DFT results

The reaction O-H* + AlEt3 → O-AlEt2* + C2H6 (first ligand exchange) on hydroxylated HfO2(001) of the monoclinic phase, with 7.6 bridging OH groups per nm² (computational cell spanning 1.06 nm^2) was studied in rev-vdW-DF2//r2SCAN+rVV10 (remark: not checked against measurements), where its adsorption energy before reaction (negative if bound) equals -1.65 eV, its reaction energy (from the separated reactants to the separated products) equals -2.23 eV, its reaction energy (from the separated reactants to the separated products, at the best site found) equals -3.18 eV, its reaction energy (from the separated reactants to the adsorbed products, before desorption) equals -2.45 eV and its desorption energy of the gaseous product equals 0.22 eV.
Within ωB97M-V//r2SCAN+rVV10, the ligand transfer F* + Zn(CH3)2 → CH3* + ZnF(CH3), which hands CH3 to the added Al atom (originally bonded to 5 F) on α-AlF3(01-12) plus one AlF3 unit (in-plane supercell area: 1.92 nm2) (remark: not checked against measurements) is found to have an adsorption energy before reaction (negative if bound) of -0.96 eV, a reaction energy (from the separated reactants to the separated products) of 0.66 eV, a reaction energy (from the separated reactants to the adsorbed products, before desorption) of -0.88 eV and a desorption energy of the gaseous product of 1.54 eV.
The etch step CH2F2(g) → CH2F (on 1 As) + F (on 1 Ga) (CH2F2 breaking its C-F bond) on bare (110) surface of GaAs (lateral cell size: 1.35 nm²) was studied in rev-vdW-DF2//r2SCAN+rVV10 (remark: not checked against measurements), where its adsorption energy before reaction (negative if bound) equals -0.27 eV and its reaction energy (from the separated reactants to the product) equals -0.85 eV.
The ligand transfer F* + Ga(NMe2)3 → NMe2* + GaF(NMe2)2, which hands NMe2 to a top Ga atom (originally bonded to 5 F) on fivefold site of GaF3(01-12) (in-plane supercell area: 2.01 nm2) was studied in HSE06-D3(BJ)//r2SCAN+rVV10 (remark: not checked against measurements), where its adsorption energy before reaction (negative if bound) equals -3.15 eV and its reaction energy (from the separated reactants to the adsorbed products, before desorption) equals -2.51 eV.
Within rev-vdW-DF2//r2SCAN+rVV10, the etch step (*GeH)(*Si)2Si(OH) + HCl(g) → (*Si)2SiCl(OH) + *GeH2 (HCl breaking the Si-Ge dimer bond) on Si0.5Ge0.5(100), with OH on each dimer's Si and H on its Ge, on alternate sides of the row (at a site where one Si atom starts bonded to O at 1.66, Si at 2.35, Si at 2.37, Ge at 2.47 Å, 1.22 nm² cell) (remark: not checked against measurements; one random arrangement of the alloy) is found to have an adsorption energy before reaction (negative if bound) of -0.46 eV and a reaction energy (from the separated reactants to the product) of -0.99 eV.
The etch step *InBr + Br2(g) → *InBr-Br + Br (on 1 As), where Br is shared with In (Br2 splitting its Br-Br bond; once the site has reacted with 1 Br2) on bare InAs(110) surface (in-plane supercell area: 1.57 nm2) was studied in ωB97M-V//r2SCAN+rVV10 (remark: not checked against measurements), where its adsorption energy before reaction (negative if bound) equals -0.66 eV.
Within rev-vdW-DF2//r2SCAN+rVV10, the etch step *Zn + *OH + HF(g) → *Zn-F + H2O(g) (HF turning OH into H2O, with its F going to Zn) on amorphous InGaZnO4 slab with an areal density of 6.9 OH per nm² (in-plane supercell area: 1.16 nm2) (remark: not checked against measurements; one patch of a glass that a learned potential made; the surface is metastable, as it has a lower form) is found to have an adsorption energy before reaction (negative if bound) of -0.93 eV, a reaction energy (from the separated reactants to the separated products) of 0.28 eV, a reaction energy (from the separated reactants to the separated products, at the best site found) of -0.28 eV and a reaction energy (from the separated reactants to the adsorbed products, before desorption) of -1.10 eV.
The etch step (*N)SiF3 + HF(g) → *NH + SiF4(g) (HF breaking the last Si-N back bond, with a neighbouring group of the surface as the proton's relay; once the site has reacted with 2 HF) on non-crystalline Si3N4 with surface concentrations [NH2] = 4.3 nm⁻² and [NH] = 4.3 nm⁻² (initial d(Si-F) = 1.58, 1.58, 1.58 Å and d(Si-N) = 1.67 Å at the reacting Si, 1.67 Å bond broken, cell area 1.16 nm²) was studied in HSE06-D3(BJ)//r2SCAN+rVV10 (remark: not checked against measurements; one patch of a glass that a learned potential made; one site of one small amorphous model; the surface is metastable, as it has a lower form), where its adsorption energy before reaction (negative if bound) equals -0.74 eV and its reaction energy (from the separated reactants to the separated products, at the best site found) equals 0.03 eV.
Within HSE06-D3(BJ)//r2SCAN+rVV10, the reaction O-H* + Ta(NMe2)5 → O-Ta(NMe2)4* + HNMe2 (first ligand exchange) on hexagonal La2O3(0001) hydroxylated to 10.0 OH/nm² (1.20 nm² simulation cell) (remark: not checked against measurements) is found to have an adsorption energy before reaction (negative if bound) of -1.55 eV, a reaction energy (from the separated reactants to the separated products) of -2.05 eV, a reaction energy (from the separated reactants to the separated products, at the best site found) of -2.14 eV, a reaction energy (from the separated reactants to the adsorbed products, before desorption) of -2.26 eV and a desorption energy of the gaseous product of 0.21 eV.
The etch step (*O)3Si(CH3) + HCl(g) → (*O)3SiCl + CH4(g) (HCl replacing CH3) on hydroxylated (101) face of α-cristobalite (SiO2) bearing 4.9 Q³ silanols per nm² (lateral cell size: 1.63 nm²) was studied in r2SCAN+rVV10 (remark: not checked against measurements), where its adsorption energy before reaction (negative if bound) equals -0.48 eV.
Within rev-vdW-DF2//r2SCAN+rVV10, the reaction Al(CH3)3(g) → Al(CH3)2* + CH3* (dissociative adsorption) at two neighbouring top atoms (bare C and bare C) on otherwise H-covered 4H-SiC(000-1) (0.98 nm² simulation cell) (remark: not checked against measurements; its electronic state is in doubt) is found to have an adsorption energy before reaction (negative if bound) of -1.10 eV.
Within ωB97M-V//r2SCAN+rVV10, the etch step (*C)2CF2 + H(g) → (*C)CHF2 + *C• (H• breaking the C-C back bond; once the site has reacted with 1 F2) on 2×1 dimer-reconstructed diamond(100) surface, one F per dimer atom (in-plane supercell area: 1.01 nm2) (remark: not checked against measurements) is found to have an adsorption energy before reaction (negative if bound) of 0.01 eV, a reaction energy (from the separated reactants to the product) of -2.05 eV and a reaction energy (from the separated reactants to the product, at the best site found) of -2.73 eV.
The reaction Pt(MeCp)Me3 → C9H15Pt* + H* (dissociative adsorption) on Pt(111) + 0.25 ML O (fcc hollow, 2×2 supercell) (1.07 nm² simulation cell) was studied in r2SCAN+rVV10 (remark: not checked against measurements; its electronic state is in doubt), where its adsorption energy before reaction (negative if bound) equals -1.34 eV, its reaction energy (from the separated reactants to the product) equals -0.79 eV and its reaction energy (from the separated reactants to the product, at the best site found) equals -1.82 eV.
Within HSE06-D3(BJ)//r2SCAN+rVV10, the reaction SiH4(g) + H* → SiH3* + H2(g) (exchange with a surface group; the molecule's Si atom gives one of its own H atoms to the leaving group, and takes the surface's) at a surface N adatom on H-covered InN(0001)-(2×2) surface with N adatoms (1.30 nm² simulation cell) (remark: not checked against measurements) is found to have an adsorption energy before reaction (negative if bound) of -0.42 eV, a reaction energy (from the separated reactants to the separated products) of -0.49 eV, a reaction energy (from the separated reactants to the adsorbed products, before desorption) of -0.58 eV and a desorption energy of the gaseous product of 0.10 eV.
The ligand transfer O* + Hhfac → O-H* + hfac*, which hands hfac to a top Ti atom (originally bonded to 5 O) on clean (110) facet of rutile-structured TiO2 (in-plane supercell area: 1.15 nm2) was studied in ωB97M-V//r2SCAN+rVV10 (remark: not checked against measurements; sensitive to the slab's thickness), where its adsorption energy before reaction (negative if bound) equals -1.39 eV, its reaction energy (from the separated reactants to the product) equals -1.41 eV and its reaction energy (from the separated reactants to the product, in the surface's lowest form found) equals -2.34 eV.
The ligand transfer F* + HCl → Cl* + HF, which hands Cl to a top Hf atom (originally bonded to 6 F) on amorphous form of HfOF2 (in-plane supercell area: 1.39 nm2) was studied in HSE06-D3(BJ)//r2SCAN+rVV10 (remark: not checked against measurements; one site of one small amorphous model), where its adsorption energy before reaction (negative if bound) equals -0.53 eV, its reaction energy (from the separated reactants to the separated products) equals 0.17 eV, its reaction energy (from the separated reactants to the adsorbed products, before desorption) equals -0.06 eV and its desorption energy of the gaseous product equals 0.23 eV.
Within HSE06-D3(BJ)//r2SCAN+rVV10, the reaction AsH2C(CH3)3(g) + Cl* → AsHC(CH3)3* + HCl(g) (exchange with a surface group; the molecule's H atom bonds to the surface group's Cl atom, and the rest of the molecule stays on the surface) at a surface Al atom on otherwise clean AlAs(110) (a neighbouring As bears H, 1.36 nm² cell) (remark: not checked against measurements) is found to have an adsorption energy before reaction (negative if bound) of -1.45 eV and a reaction energy (from the separated reactants to the separated products) of 1.08 eV.
Within rev-vdW-DF2//r2SCAN+rVV10, the etch step (*Ge)GeHCl2 + H2O(g) → *GeH + GeHCl2(OH)(g) (H2O breaking the last Ge-Ge back bond) on hydrogen-terminated germanium (111) with one Ge-H bond per top-layer atom (lateral cell size: 1.25 nm²) (remark: not checked against measurements) is found to have an adsorption energy before reaction (negative if bound) of -0.24 eV, a reaction energy (from the separated reactants to the separated products) of 0.53 eV, a reaction energy (from the separated reactants to the adsorbed products, before desorption) of 0.30 eV and a desorption energy of the gaseous product of 0.23 eV.
Within r2SCAN+rVV10, the etch step CHF3(g) → CHF2 (on 2 Cu) + F (on 2 Cu) (CHF3 breaking its C-F bond) on adsorbate-free Cu(110) (in-plane supercell area: 1.08 nm2) (remark: not checked against measurements) is found to have an adsorption energy before reaction (negative if bound) of -0.27 eV and a reaction energy (from the separated reactants to the product) of -0.67 eV.
The reaction O-H* + ZnEt2 → O-ZnEt* + C2H6 (first ligand exchange) on AlN(10-10), with one OH on each top Al and one H on each top N (0.93 nm² cell) was studied in rev-vdW-DF2//r2SCAN+rVV10 (remark: not checked against measurements), where its adsorption energy before reaction (negative if bound) equals -0.69 eV, its reaction energy (from the separated reactants to the separated products) equals -1.30 eV, its reaction energy (from the separated reactants to the adsorbed products, before desorption) equals -1.55 eV and its desorption energy of the gaseous product equals 0.25 eV.
The reaction AsH3(g) → AsH2* + H* (dissociative adsorption; AsH2 goes to the Ga rest atom and H to the Ga adatom) at an adatom and the nearest rest atom (bare Ga and bare Ga) on clean GaN(0001)-(2×2) surface with Ga adatoms (1.05 nm² simulation cell) was studied in RPBE//r2SCAN+rVV10 (remark: not checked against measurements), where its adsorption energy before reaction (negative if bound) equals -0.24 eV and its reaction energy (from the separated reactants to the product) equals -0.94 eV.
Within HSE06-D3(BJ)//r2SCAN+rVV10, the ligand transfer O* + NbCl5 → O-NbCl4* + Cl*, which hands Cl to a top Ga atom (originally bonded to 3 O) on bare β-Ga2O3(010) (1.37 nm² cell) (remark: not checked against measurements; the surface is metastable, as it has a lower form) is found to have an adsorption energy before reaction (negative if bound) of -3.75 eV.
The ligand transfer F* + TiCl4 → Cl* + TiFCl3, which hands Cl to a top Al atom (originally bonded to 3 O and 3 F; already with 2 Cl in place of as many F) on fluorinated α-Al2O3(0001) with 15.3 F/nm² (in-plane supercell area: 1.37 nm2) was studied in ωB97M-V//r2SCAN+rVV10 (remark: not checked against measurements), where its adsorption energy before reaction (negative if bound) equals -0.40 eV.
The ligand transfer F* + SOCl2 → Cl* + SOFCl, which hands Cl to a top Mg atom (originally bonded to 5 F) on MgF2(110) surface (in-plane supercell area: 1.58 nm2) was studied in ωB97M-V//r2SCAN+rVV10 (remark: not checked against measurements), where its adsorption energy before reaction (negative if bound) equals -1.15 eV, its reaction energy (from the separated reactants to the adsorbed products, before desorption) equals -0.14 eV and its reaction energy (from the separated reactants to the separated products, in the surface's lowest form found) equals 0.66 eV.
The reaction GaCH3(g) + H* → GaH(CH3)* (insertion in a surface bond) at a surface Si atom on H-covered Si(111) (1.15 nm² cell) was studied in HSE06-D3(BJ)//r2SCAN+rVV10 (remark: not checked against measurements), where its adsorption energy before reaction (negative if bound) equals -0.46 eV and its reaction energy (from the separated reactants to the product) equals -1.36 eV.
The reaction O-H* + SnMe4 → O-SnMe3* + CH4 (first ligand exchange) on hydroxylated rutile SnO2(110), with 4.7 terminal OH and 4.7 bridging OH per nm² (1.29 nm² cell) was studied in HSE06-D3(BJ)//r2SCAN+rVV10 (remark: not checked against measurements; sensitive to the slab's thickness), where its adsorption energy before reaction (negative if bound) equals -0.55 eV, its reaction energy (from the separated reactants to the separated products) equals -1.14 eV, its reaction energy (from the separated reactants to the adsorbed products, before desorption) equals -1.36 eV and its desorption energy of the gaseous product equals 0.21 eV.
Within ωB97M-V//r2SCAN+rVV10, the ligand transfer F* + AlCl(CH3)2 → Cl* + AlF(CH3)2, which hands Cl to a top Sc atom (originally bonded to 5 F; already with 1 Cl in place of as many F) on fivefold site of ScF3(100) (in-plane supercell area: 1.62 nm2) (remark: not checked against measurements) is found to have an adsorption energy before reaction (negative if bound) of -2.23 eV.
Within rev-vdW-DF2//r2SCAN+rVV10, the etch step CHF3(g) → CHF2 (on 1 O) + F (on 1 Ge) (CHF3 breaking its C-F bond) on bare rutile GeO2(110) (1.07 nm² cell) (remark: not checked against measurements; sensitive to the slab's thickness) is found to have an adsorption energy before reaction (negative if bound) of -0.49 eV and a reaction energy (from the separated reactants to the product) of -1.39 eV.
Within HSE06-D3(BJ)//r2SCAN+rVV10, the reaction Si3H8(g) → Si2H5* + SiH3* (dissociative adsorption; Si2H5 goes to the Ge atom and SiH3 to the Sn atom) at neighbouring atoms of two dimers in one row (bare Ge and bare Sn) on otherwise H-passivated Ge(001)-2×1 surface (2.56 nm² simulation cell) (remark: not checked against measurements) is found to have an adsorption energy before reaction (negative if bound) of -0.88 eV and a reaction energy (from the separated reactants to the product) of -2.27 eV.
Within rev-vdW-DF2//r2SCAN+rVV10, the ligand transfer Cl* + HCOOH → HCOO* + HCl, which hands HCOO to a top Cu atom (originally bonded to 3 Cl) on CuCl(110) surface (in-plane supercell area: 1.60 nm2) (remark: not checked against measurements; the whole slab distorted, so it may not be the real surface) is found to have an adsorption energy before reaction (negative if bound) of -0.53 eV, a reaction energy (from the separated reactants to the separated products) of 0.54 eV, a reaction energy (from the separated reactants to the adsorbed products, before desorption) of 0.32 eV and a desorption energy of the gaseous product of 0.23 eV.
Within rev-vdW-DF2//r2SCAN+rVV10, the reaction PH3(g) + Cl* → PH2* + HCl(g) (exchange with a surface group; the molecule's H atom bonds to the surface group's Cl atom, and the rest of the molecule stays on the surface) at a surface Ga atom on otherwise unpassivated GaSb(110) surface (neighbouring Sb site occupied by H, cell area 1.58 nm²) (remark: not checked against measurements) is found to have an adsorption energy before reaction (negative if bound) of -0.79 eV, a reaction energy (from the separated reactants to the separated products) of 0.71 eV, a reaction energy (from the separated reactants to the adsorbed products, before desorption) of 0.24 eV and a desorption energy of the gaseous product of 0.47 eV.
The ligand transfer F* + AlCl(CH3)2 → Cl* + AlF(CH3)2, which hands Cl to a top La atom (originally bonded to 9 F; already with 2 Cl in place of as many F) on LaF3(0001) surface (in-plane supercell area: 1.33 nm2) was studied in ωB97M-V//r2SCAN+rVV10 (remark: not checked against measurements), where its adsorption energy before reaction (negative if bound) equals -1.89 eV, its reaction energy (from the separated reactants to the separated products) equals -0.40 eV, its reaction energy (from the separated reactants to the adsorbed products, before desorption) equals -2.35 eV and its desorption energy of the gaseous product equals 1.96 eV.